Calculated properties

formula & case & method & remark & result \\
\hline
Si dangling bond backed by three C near the nitrided SiO2/4H-SiC interface on the polar faces & 0.7 Å into the 4H-SiC from interface 1, the Si face, (0001), of 4H-SiC against nitrided SiO2, total charge 0, reaction: Si• + NH3 → Si-NH2 + H & r2SCAN & one path at one site in one model; the bonds that change differ from those named; not checked against measurements & reverse activation energy 0.30 eV \\
the reaction AlHF2* → AlHF* + F* on Al-terminated NiAl(100) & - & harmonic transition-state theory on r²SCAN+rVV10//rev-vdW-DF2 & the same calculation in rev-vdW-DF2 missed its lab check on barriers & log10(k_f/s⁻¹) at 200 °C 7.1; log10(k_f/s⁻¹) at 300 °C 8.1; log10(k_f/s⁻¹) at 400 °C 8.9; common logarithm of the rate constant of the back reaction in s⁻¹ per site, at 300 °C and unit coverages 7.0; log10 of the fraction of gas-phase collisions with the surface that lead to reaction at 300 °C 0.0 \\
bare α-Al2O3(1-102) & ordered monolayer of the alcohol C18H38O (R-OH → RO* + H*, R = octadecyl, H* on a surface anion), 2.74 molecules per nm², 2 per cell & rev-vdW-DF2 & this kind of calculation missed its lab check & ML thickness (top atom of uncoated substrate to top atom of film, leaving out H) 12.4 angstrom \\
wurtzite gallium(III) nitride & Pt_{Ga}, charge +2, spin 1/2, about Cs symmetry, nucleus: Pt with 4 N at 1.96 to 1.98 Å, part of the defect and with the most spin & DD-PBE0 on HSE06 geometries & transition-metal guests' couplings missed their lab check; much of the isotropic part may be the PAW potential's error; the orbital term is left out, and may be large & isotropic ¹⁹⁵Pt hyperfine coupling constant A_iso -907 MHz \\